First-principles data

Formula  Space group  Method  Result
orthorhombic LaYO3  Pnma  Slack's formula on r2SCAN's elastic constants  κ_lat at room temperature from Slack's equation 5.1 W/m-K
AgTiO2  Pmmn  r2SCAN+U  maximum atomic magnetic moment μ_max 0.14 Bohr magnetons; net magnetization 0.00 T; absolute DOS spin polarization at EF 16 %; energy of the lowest non-ferromagnetic order relative to the ferromagnetic state 14 meV per magnetic atom